gallium aluminum antimonide (GaAl4Sb5) (space group I-4), neutral interstitial copper atom, 30-atom cell, from the pure elements; DFT-PBEsol; defect formation energy: 1.44 eV
intermetallic ZrIrGa5 (space group P4/mmm), neutral iridium on the gallium site (12-fold site), 28-atom cell, from the pure elements; DFT-HSE06 (remark: doubtful: it includes the strain energy of another functional's geometry); defect formation energy: -2.25 eV
zirconium niobium carbide (Zr2Nb2C3) (space group R-3m), neutral zirconium vacancy, 28-atom cell, from the pure elements; vdW-DF3-opt2 (remark: doubtful: it includes the strain energy of another functional's geometry); defect formation energy: 3.91 eV
Na2SO3 (space group P-3), neutral Na vacancy (site 1 of 3), 36-atom cell, from the pure elements; SevenNet-l3i5 (machine-learned potential); defect formation energy: 1.94 eV
intermetallic Y3Fe2Co6Ni (space group C2/m), neutral yttrium vacancy (16-fold site), 36-atom cell, from the pure elements; DFT-PBEsol (remark: doubtful: it relaxed to a cell whose proportions differ from the given one's by over 8%); defect formation energy: 2.54 eV
barium tantalum tin oxide (Ba3TaSn2O9) (space group P2/m), neutral oxygen vacancy (site 1 of 4), 30-atom cell, from the pure elements; SevenNet-0 (machine-learned potential); defect formation energy: 2.95 eV
LaYAsSb (space group R3m), neutral arsenic on the antimony site, 28-atom cell, from the pure elements; DFT-PBEsol; defect formation energy: -0.56 eV
In3Al3P5As (space group Pmm2), neutral arsenic on the phosphorus site (site 4 of 5), 24-atom cell, from the pure elements; rSCAN (remark: doubtful: it includes the strain energy of another functional's geometry); defect formation energy: 0.14 eV
Al7P5As2 (space group R3m), neutral arsenic vacancy (site 1 of 2), 56-atom cell, from the pure elements; MS0 (remark: doubtful: it includes the strain energy of another functional's geometry); defect formation energy: 4.32 eV
lithium thallium manganese bromide (Li2TlMnBr6) (space group P-1), neutral bromine vacancy (site 2 of 3), 30-atom cell, from the pure elements; r2SCAN+rVV10; defect formation energy: 1.13 eV
intermetallic Zr12InAl3 (space group P4/mmm), neutral zirconium vacancy (site 3 of 5), 32-atom cell, from the pure elements; SOGGA (remark: doubtful: it includes the strain energy of another functional's geometry); defect formation energy: 2.49 eV
intermetallic Ti2NbRh3 (space group P4/mmm), neutral rhodium vacancy (14-fold site), 24-atom cell, from the pure elements; DFT-HSE06 (remark: doubtful: it includes the strain energy of another functional's geometry); defect formation energy: 2.28 eV
titanium vanadium silicide (TiVSi4) (space group C2/m), neutral titanium vacancy, 36-atom cell, from the pure elements; DFT-PBEsol (remark: doubtful: it relaxed to a cell whose proportions differ from the given one's by over 8%); defect formation energy: 2.18 eV
Hg2Zn3Se4Te (space group R3m), neutral zinc vacancy (next to 4 Se), 40-atom cell, from the pure elements; DFT-PBEsol; defect formation energy: 2.64 eV
LiTaCoAl (space group F-43m), neutral Al-on-Ta antisite, 32-atom cell, from the pure elements; DFT (LDA) (remark: doubtful: it includes the strain energy of another functional's geometry); defect formation energy: 0.65 eV
barium gold silicide (BaAu3Si) (space group I4mm), neutral interstitial carbon atom, 25-atom cell, from the pure elements; vdW-DF-C09 (remark: doubtful: it includes the strain energy of another functional's geometry); defect formation energy: 4.11 eV
NbNi2Sn (space group Fm-3m), neutral Nb vacancy, 32-atom cell, from the pure elements; SevenNet-l3i5 (machine-learned potential); defect formation energy: 0.59 eV
SnSi9 (space group I-4), neutral Si vacancy (site 2 of 3), 30-atom cell, Sn-rich; rVV10 (remark: doubtful: it includes the strain energy of another functional's geometry); defect formation energy: 2.58 eV
SnGe7Se7Te (space group Pmm2), neutral selenium vacancy (site 1 of 5), 32-atom cell, from the pure elements; DFT-HSE06 (remark: doubtful: it includes the strain energy of another functional's geometry); defect formation energy: 2.87 eV
InGa5N5Sb (space group P3m1), neutral interstitial fluorine atom, 36-atom cell, from the pure elements; SevenNet-l3i5 (machine-learned potential) (remark: doubtful: it relaxed to a cell whose proportions differ from the given one's by over 8%); defect formation energy: -3.37 eV
Y2Co4Si3P (space group P4mm), neutral silicon vacancy (site 3 of 3), 40-atom cell, from the pure elements; DFT-r2SCAN (remark: doubtful); defect formation energy: 3.63 eV
tantalum niobium nitride (Ta3Nb2N5) (space group P-6m2), neutral nitrogen vacancy (next to 3 Nb and 3 Ta), 40-atom cell, from the pure elements; DFT-r2SCAN; defect formation energy: 5.03 eV
Sr3Au9Ag2 (space group C2/m), neutral Sr vacancy (16-fold site), 28-atom cell, from the pure elements; DFT-r2SCAN; defect formation energy: 3.83 eV
tantalum tungsten molybdenum nitride (TaWMo2N4) (space group P-3m1), neutral tantalum vacancy, 32-atom cell, from the pure elements; r2SCAN+D3(BJ); defect formation energy: 0.93 eV